First-principles data

Task: estimate the r2SCAN molecular dynamics result for the recoil ejection of W from the surface of clean W(110) surface after addition of 1.2 O/nm² (outward normal kick of 11.45 eV, W site with 10 W-W and 1 W-O bonds to the surface, 1.16 Å down from the uppermost atom, 0.85 nm² surface cell at 0 K, one trajectory).
Answer: magnetic moment within the W's atomic spheres (at 15.86 fs) 0.00 μB, magnetic moment within the W's atomic spheres (at 33.25 fs) 1.37 μB, magnetic moment within the W's atomic spheres (at 51.25 fs) 2.41 μB, magnetic moment within the W's atomic spheres (at 69.25 fs) 3.04 μB, magnetic moment within the W's atomic spheres (at 93.25 fs) 3.30 μB and magnetic moment within the W's atomic spheres (at 120.25 fs) 3.79 μB